Formula & Symmetry & Functional & Formation energy from the elements [eV/atom] \\
\hline
LiZnP & P63mc & GGA-PBEsol & -0.53 \\